Task: estimate the r2SCAN result for the (110) surface plane of Pd-Au-Ag-Cu compound PdAuAgCu (space group P4mm) (thickness t = 8.1 Å).
Answer: average nearest-neighbour interatomic distance 2.624 Å, distance between the top and bottom atomic planes of the slab 6.237 Å and separation of the closest pair of atoms 2.535 Å